First-principles data

DFT (r2SCAN) predicts that IrCs2O2F4 (space group C2/m) has a volume of 18.8 Å³/atom.

DFT (r2SCAN) gives In2AuBa8 (space group C2/m) an elastic constant (C11) of 23.4 GPa, an elastic constant (C12) of 12.5 GPa, an elastic constant (C13) of 9.0 GPa, an elastic constant (C22) of 29.7 GPa, an elastic constant (C23) of 10.9 GPa and an elastic constant (C33) of 24.7 GPa.

DFT (r2SCAN) predicts that HoKP4O12 (space group C2/c) has a nearest neighbours (P–O) of 1.48 Å, a nearest neighbours (Ho–O) of 2.31 Å and a nearest neighbours (K–O) of 2.73 Å.

r²SCAN+rVV10 gives SnBi2S4 (space group R-3m) an electron density of states mass of 0.54 m_e, an effective density of conduction states at 300 K of 1e+19 per cm³, a distance to the next conduction band of 0.92 eV, a hole mass of 0.56 m_e, a hole density of states mass of 1.9 m_e and an effective density of valence states at 300 K of 6.5e+19 per cm³.

r²SCAN+rVV10 gives BaInGe2S6 (space group C2/c) a resistivity times mean free path along worst axis of 580 ×10⁻¹⁶ Ω m².

r²SCAN+U predicts that CrAl7Bi4O18 (space group P2) has a site moments (Cr) of 2.41 μB.

r²SCAN with spin–orbit coupling predicts that Rb2GaF5 (space group P4/mmm) has a valence spin splitting of 0.00 meV, a valence spin splitting coefficient α of 0.00 eV Å, a conduction spin splitting of 0.00 meV and a conduction spin splitting coefficient α of 0.00 eV Å.

DFT (r2SCAN) predicts that Pd5Ti (space group Cmmm) has a colour CIELAB (L*) of 85, a colour CIELAB (a*) of 0.00, a colour CIELAB (b*) of 1 and a colour CIELAB (C*) of 1.

DFT (r2SCAN) gives UIr2Si2 (space group P4/nmm) a net magnetic moment of 0.00 μB/atom.

DFT (r2SCAN) gives Zn4MgSe5 (space group P3m1) a mean electron effective mass of 0.15 m_e.

DFT (r2SCAN) predicts that Zn2NiHf (space group Cmcm) has an interband ε2 (3 eV) of 14 and an interband ε2 (5 eV) of 9.3.

hybrid DFT (HSE06) predicts that Zr3Tl2OF12 (space group R-3m) has a computed least direct gap of 5.71 eV, a computed band gap with spin-orbit coupling of 5.63 eV and a computed least direct gap with spin-orbit coupling of 5.69 eV.

DFT (r2SCAN) gives LiAlAs2O7 (space group C2) a distance to the next valence band of 0.19 eV.

DFT (r2SCAN) predicts that IrRuScSi (space group F-43m) has a bulk over shear modulus of 1.96, a longitudinal sound speed of 6.01 km/s, a transverse sound speed of 3.31 km/s, a mean sound speed of 3.69 km/s, a Debye temperature of 454 K and a minimum lattice thermal conductivity of 1.2 W/(m K).

DFT (r2SCAN) gives MgAs2 (space group I4122) an elastic constant (C11) of 52.0 GPa, an elastic constant (C12) of 38.8 GPa, an elastic constant (C13) of 29.2 GPa, an elastic constant (C33) of 89.3 GPa, an elastic constant (C44) of 26.8 GPa and an elastic constant (C66) of 33.8 GPa.

r²SCAN+U gives CoPO5H (space group P-1) a mean electron effective mass of 8.60 m_e.

DFT (r2SCAN) gives AlLiGeS4 (space group I-4) a mean Bader charge (Li) of 0.89 e, a mean Bader charge (Al) of 2.34 e, a mean Bader charge (Ge) of 1.45 e and a mean Bader charge (S) of -1.17 e.

DFT (r2SCAN) predicts that ScAg3Zn8 (space group P3m1) has a field gradient Vzz (Sc) of -1.07 ×10²¹ V/m², a field gradient's asymmetry (Sc) of 0.00, a quadrupole coupling size (Sc) of 5.70 MHz and a highest NQR line (Sc) of 1.22 MHz.

DFT (r2SCAN) gives RhNb3Ti4 (space group Pmmm) a mean Bader charge (Ti) of 0.94 e, a mean Bader charge (Nb) of -0.64 e and a mean Bader charge (Rh) of -1.83 e.

r²SCAN+rVV10 gives Sn2AgSb (space group R-3m) a states at the Fermi level per eV per atom of its element (Ag 4d) of 0.044, a states at the Fermi level per eV per atom of its element (Sn 5s) of 0.077, a states at the Fermi level per eV per atom of its element (Sn 5p) of 0.45, a states at the Fermi level per eV per atom of its element (Sb 5s) of 0.046 and a states at the Fermi level per eV per atom of its element (Sb 5p) of 0.28.

r²SCAN+rVV10 predicts that ErCsS2 (space group R-3m) has a field gradient Vzz (Cs) of -18.8 ×10²¹ V/m², a field gradient's asymmetry (Cs) of 0.00, a quadrupole coupling size (Cs) of 1.56 MHz, a highest NQR line (Cs) of 0.335 MHz, a field gradient Vzz (S) of -0.33 ×10²¹ V/m² and a field gradient's asymmetry (S) of 0.00.

r²SCAN+rVV10 gives YAgCsCl6 (space group C2) a mean electron effective mass of 22.00 m_e.

r²SCAN with spin–orbit coupling predicts that WSrF6 (space group R-3) (remark: may be wrong, to judge by measurements) has a spin magnetisation of 0.17 T.

DFT (r2SCAN) gives fergusonite NbDyO4 an electrons per atom (filled shells, Dy 5d) of 1.1, a band centre from the valence band top (filled shells, Dy 5d) of -2.91 eV, an electrons per atom (filled shells, Nb 4d) of 2.6, a band centre from the valence band top (filled shells, Nb 4d) of -3.43 eV, an electrons per atom (filled shells, O 2p) of 4.8 and a band centre from the valence band top (filled shells, O 2p) of -2.12 eV.